We ran r²SCAN on Ag2Y2Se3S in Cm, #8 and found that its calculated band gap is 2.16 eV.
We ran r2SCAN0 on SnTlF3 in R-3, #148 and found that its calculated band gap is 4.82 eV.